When a neutral S vacancy defect (v(S)) (site 10 of 10) in HfSn2Pt2S10 in P3m1 (45-atom cell, from the pure elements) is calculated with PET-OMat-S (machine-learned potential) (remark: doubtful: it includes the strain energy of another functional's geometry), the defect formation energy is 3.35 eV.